Simulation summary

crystal & theory & remark & result \\
\hline
GeTeSe glass (atomic ratio Ge:Te:Se = 49:29:22) & r²SCAN+rVV10 & a learned potential made the glass; this method failed its lab check; its conductivities tend to be low & thermal conductivity (Allen-Feldman, 100 K) 0.162 W/mK; thermal conductivity (Allen-Feldman, 150 K) 0.171 W/mK; thermal conductivity (Allen-Feldman, 200 K) 0.175 W/mK; thermal conductivity (Allen-Feldman, 250 K) 0.177 W/mK; thermal conductivity (Allen-Feldman, 400 K) 0.179 W/mK; thermal conductivity (Allen-Feldman, 500 K) 0.180 W/mK \\
Ca17.6Si16.7Al9.7O37.6N18.5 glass & r²SCAN+rVV10 & a learned potential made the glass; this method failed its lab check; its conductivities tend to be low & thermal conductivity (Allen-Feldman, 100 K) 0.465 W/mK; thermal conductivity (Allen-Feldman, 150 K) 0.656 W/mK; thermal conductivity (Allen-Feldman, 200 K) 0.784 W/mK; thermal conductivity (Allen-Feldman, 250 K) 0.871 W/mK; thermal conductivity (Allen-Feldman, 400 K) 1.01 W/mK; thermal conductivity (Allen-Feldman, 500 K) 1.06 W/mK \\
amorphous In88Al6Si6 oxide & r²SCAN+rVV10 & a learned potential made the glass; this method failed its lab check; its conductivities tend to be low & thermal conductivity (Allen-Feldman, 100 K) 0.427 W/mK; thermal conductivity (Allen-Feldman, 150 K) 0.557 W/mK; thermal conductivity (Allen-Feldman, 200 K) 0.645 W/mK; thermal conductivity (Allen-Feldman, 250 K) 0.705 W/mK; thermal conductivity (Allen-Feldman, 400 K) 0.794 W/mK; thermal conductivity (Allen-Feldman, 500 K) 0.820 W/mK \\
amorphous Si55Ca37Ti8 oxide & r²SCAN+rVV10 & a learned potential made the glass; this method failed its lab check; its conductivities tend to be low & thermal conductivity (Allen-Feldman, 600 K) 0.944 W/mK \\
Si17.7Al9.4Zn6La4.5O62.3 glass & r²SCAN+rVV10 & a learned potential made the glass; this method failed its lab check; its conductivities tend to be low & thermal conductivity (Allen-Feldman, 600 K) 0.913 W/mK \\
SiN:H glass (48 at.% Si, 47 at.% N and 5 at.% H, mass density 2.860 g cm⁻³) & r²SCAN+rVV10 & a learned potential made the glass; this method failed its lab check; its conductivities tend to be low & thermal conductivity (Allen-Feldman, 600 K) 1.50 W/mK \\
amorphous Si82Y18 oxynitride with 39% N & r²SCAN+rVV10 & a learned potential made the glass; this method failed its lab check; its conductivities tend to be low & thermal conductivity (Allen-Feldman, 600 K) 1.12 W/mK \\
Si21.5Mg15.9La3.3O50.5N8.9 glass & r²SCAN+rVV10 & a learned potential made the glass; this method failed its lab check; its conductivities tend to be low & thermal conductivity (Allen-Feldman, 600 K) 1.17 W/mK \\